Simulation summary

La6RuSn2 [P-62m, hexagonal], Mössbauer hyperfine parameters of 99Ru by DFT (r2SCAN) → ruthenium nuclear quadrupole coupling e²Qq 0.18 mm/s, electric field gradient V_zz at Ru 2.28 ×10²¹ V/m², quadrupole asymmetry parameter for ruthenium 0.00
Ba3N3Os [P63/m, hexagonal], Mössbauer hyperfine parameters of 189Os by DFT (r2SCAN) → osmium nuclear quadrupole coupling e²Qq 22.18 mm/s, electric field gradient V_zz at Os 31.1 ×10²¹ V/m², quadrupole asymmetry parameter for osmium 0.00
Br6CaOs [C2/m, monoclinic], Mössbauer hyperfine parameters of 189Os by r2SCAN+rVV10 → osmium nuclear quadrupole coupling e²Qq -25.96 mm/s, electric field gradient V_zz at Os -36.4 ×10²¹ V/m², quadrupole asymmetry parameter for osmium 0.06
Cs3N3Os [P63/m, hexagonal], Mössbauer hyperfine parameters of 189Os by r2SCAN+rVV10 → osmium nuclear quadrupole coupling e²Qq 45.40 mm/s, electric field gradient V_zz at Os 63.7 ×10²¹ V/m², quadrupole asymmetry parameter for osmium 0.00
B2LaOs2 [Fddd, orthorhombic], Mössbauer hyperfine parameters of 189Os by DFT (r2SCAN) → osmium nuclear quadrupole coupling e²Qq 27.09 mm/s, electric field gradient V_zz at Os 38.0 ×10²¹ V/m², quadrupole asymmetry parameter for osmium 0.44
CsO6OsTa [Imma, orthorhombic], Mössbauer hyperfine parameters of 189Os by DFT (r2SCAN) → osmium nuclear quadrupole coupling e²Qq -10.26 mm/s, electric field gradient V_zz at Os -14.4 ×10²¹ V/m², quadrupole asymmetry parameter for osmium 0.45
Ra2AmOsO6 [Fm-3m], 189Os Mössbauer spectrum by DFT (r2SCAN) → osmium nuclear quadrupole coupling e²Qq 5.00 mm/s, electric field gradient V_zz at Os 7.02 ×10²¹ V/m², quadrupole asymmetry parameter for osmium 0.00
AgCl6CuOs [P-31c, trigonal], Mössbauer hyperfine parameters of 189Os by DFT (r2SCAN) → osmium nuclear quadrupole coupling e²Qq 1.12 mm/s, electric field gradient V_zz at Os 1.57 ×10²¹ V/m², quadrupole asymmetry parameter for osmium 0.00